DFT results

stishovite (SiO2) (P42/mnm, no. 136) by PBE+D3 => energy relative to the P3221 structure 106.8 meV/atom